Computed values

At the r2SCAN+rVV10 level, α-beryllium diiodide (evaluated at temperature T = 600 K) shows a κ_L,c of 1.6 W/m-K.
According to HSE06 + SOC, electrons in Ba5ZrN4F2 in Amm2 has a S at carrier concentration 1e+18 cm⁻³ and T = 900 K of -576 uV/K, a S at carrier concentration 1e+19 cm⁻³ and T = 900 K of -378 uV/K, a S at carrier concentration 1e+20 cm⁻³ and T = 900 K of -192 uV/K and a S at carrier concentration 1e+21 cm⁻³ and T = 900 K of -59 uV/K.
According to DFT (r2SCAN), β-hafnium oxyphosphate has an average frequency weighted by the Hf partial VDOS of 168 cm-1, an average frequency weighted by the P partial VDOS of 665 cm-1 and an average frequency weighted by the O partial VDOS of 509 cm-1.
According to r2SCAN+U, BaMn(SO4)2 in R-3, #148 has a minimum S–O interatomic distance of 1.48 Å, a minimum Mn–O interatomic distance of 2.19 Å and a minimum Ba–O interatomic distance of 2.90 Å.